Simulation summary

1. ScSe2, (001) film, about 10 Å thick, with S for the outermost Se: PBEsol electron affinity 4.51 eV
2. tetragonal MnKCl3(100) surface (P4/mbm, No. 127), 10.3 Å thick: r2SCAN (remark: not the ground state) electron affinity 3.56 eV